{"formula": "amorphous Si25.9Al11.1O52.3N10.7", "xc": "DFT (r2SCAN)", "remark": "a learned potential made the glass", "computed gap with tail states [eV]": 3.745}
{"formula": "amorphous Ta2O5", "case": "Fe substituting for Ta (Fe_Ta)", "xc": "hybrid DFT (HSE06)", "remark": "this method missed its lab check; a learned potential made the glass; only 3 of 6 sites gave a value", "standard deviation over sites of the vertical level above valence band (charge -1 to 0) [eV]": 0.17}
{"formula": "amorphous germanium-silicon-tellurium-selenium (24 at.% Ge, 26 at.% Si, 26 at.% Te and 24 at.% Se)", "xc": "DFT (r2SCAN)", "remark": "a learned potential made the glass", "static dielectric constant": 12.045}
{"formula": "amorphous Ge16Sb12Ga11Se61", "xc": "r²SCAN+D3", "remark": "a learned potential made the glass", "formation energy [eV/atom]": -0.299}